Simulation summary

- YCuHfS4 in Imma: r²SCAN (remark: may be too low, without LO-TO splitting) phonon cut-off frequency ν_max 359 1/cm
- Ag2CrF5 in Immm: r2SCAN+U (remark: may be too low, without LO-TO splitting) phonon cut-off frequency ν_max 617 1/cm
- Ga2CaTe4 in Cccm: r2SCAN+rVV10 phonon cut-off frequency ν_max 242 1/cm, phonon band centre 120 1/cm, Debye temperature from the mean phonon frequency 231 K, maximum phonon gap width Δω_max 10 1/cm, zero-point vibrational energy 22.4 meV/atom, cv at 298 K 0.244 kJ/(kg K)
- Gd3BiO7 in Cmcm: r²SCAN phonon cut-off frequency ν_max 696 1/cm, phonon band centre 298 1/cm, Debye temperature from the mean phonon frequency 571 K, maximum phonon gap width Δω_max 0 1/cm, zero-point vibrational energy 55.3 meV/atom, cv at 298 K 0.284 kJ/(kg K)